First-principles data

r²SCAN predicts that a Ge dangling bond (backed by two Ge and one Si) with B in place of the Ge near the interface of SiO2 on relaxed Si0.25Ge0.75(001) (0.5 Å into the Si0.25Ge0.75 from interface 2) (remark: one site in one model; shallow levels aren't counted) has a lowest-energy charge state with the Fermi level at the Si0.25Ge0.75 valence band edge of 0.00 e and a q(EF = E_CBM), Si0.25Ge0.75 of -1 e.